Simulation summary

Calculations on Ge13C3 (Cm) with GFN1-xTB (tight binding) (remark: doubtful: it relaxed to a cell whose proportions differ from the given one's by over 8%; without LO-TO splitting) yield an ω_max(Γ) of 603 cm⁻¹.
With DFT (LDA), we obtain for InGaAlP3 (No. 44) (-1.5% equibiaxial strain in (001)) a harmonic mean of the directional hole effective masses of 0.212 m_0.
Calculations on InAl2F9 (No. 123) with DFT-PBEsol yield a mean nearest-neighbour distance of 1.860 angstrom and a c-axis lattice parameter of 11.31 angstrom.
Calculations on ZrMoN2 (No. 156) (under +3.38% shear between [0001] and [1-100]) with DFT-PBEsol yield a mean density of states in a window of roughly ±0.4 eV centred on EF of 0.408 states/eV per atom, a strain energy Es of 8.761 meV/atom and a shear stress of 7.470 GPa.
With DFT-PBEsol, we obtain for MgPbS2 (Pmmn) (-2% uniaxial strain along [100]) a volume of 21.5 Å³/atom.
With DFT-PBE, we obtain for Hf2Fe2In (P4/mbm) a magnetic moment per atom of 0.57 μB/atom.
Calculations on a sheet of Bi2Se3 with DFT-PBEsol yield a CBM depth below vacuum of 4.51 eV.
Calculations on La4PdNiO8 (No. 12) with DFT-PBEsol (remark: not the ground state) yield a magnetic moment per atom of 0.08 μB/atom.
Calculations on InGaAl2N4 (No. 156) with HSE06@PBE yield a calculated electronic band gap of 2.41 eV.
With DFT (LDA), we obtain for Be4Se3S5 (No. 1) a me* of 0.41 m_0.
Calculations on Ba2MnMoO6 (P4/mmm) with DFT-PBEsol yield a ρ of 6.826 g/cm^3, a mean nearest-neighbour distance of 2.126 angstrom, a unit-cell parameter a of 3.994 angstrom, a c-axis lattice parameter of 7.954 angstrom and a mean distance d_avg of the 6 nearest atoms from the Mn site of 2.010 angstrom.
Calculations on NaP2BiSe6 (P21) (+1% biaxial strain in the (001) plane) with DFT-PBE yield a distance from bismuth to the furthest atom in its first coordination sphere of 3.234 angstrom and a strain perpendicular to the (001) plane of -0.910 %.